Simulation summary

Compound & Space group & Case & Theory & Remark & Result \\
\hline
YCdAsO & P4/nmm & on the lattice of YZnAsO & PBEsol & - & electron effective mass 0.95 m₀ \\
C6H9N3S2 & P21 & - & optB88-vdW & doubtful & reciprocal of the direction-averaged inverse hole effective mass 3.316 m₀ \\